DFT results

Within r2SCAN, SrGePN3 (I-4) is found to have a volume of 16.8 Å³/atom. Au2Ta2Ge (Cmcm) was studied in r2SCAN, where its volume equals 17.2 Å³/atom.